{"compound": "α-cristobalite SiO2(101) surface with 4.9 single silanol groups per nm²", "system": "band of the bend of CH bonded to two C and Ru (mixed with the C-C stretch of CH bonded to two C and Ru; the 2nd highest in wavenumber of 3 such; 3 modes per cell) at the reacting site before the step O-Ru(EtCp)* + N2H4 → O-Ru(NHNH2)* + EtCpH (earlier: Ru(EtCp)(dmpd) binds at O-H and loses dmpd as Hdmpd; dmpd = 2,4-dimethylpentadienyl), 1.6 nm² cell", "method": "r²SCAN+rVV10", "remark": "such values missed their lab check in r2SCAN+rVV10", "lowest harmonic normal-mode frequency within the band [cm⁻¹]": 1016, "harmonic wave number of the uppermost mode in the band [cm⁻¹]": 1069}
{"compound": "bare Ru(0001)", "system": "band of the antisymmetric deformation of CH3 bonded to N (mixed with the umbrella of CH3 bonded to N; the lower in wavenumber of 2 such; 4 modes per cell) at the reacting site after the step Ta(NMe2)5 → Ta(NMe2)4* + NMe2*, 1.0 nm² cell", "method": "r²SCAN+rVV10", "remark": "such values missed their lab check in r2SCAN+rVV10; the product may have lower forms", "lowest harmonic normal-mode frequency within the band [cm⁻¹]": 1369, "harmonic wave number of the uppermost mode in the band [cm⁻¹]": 1409}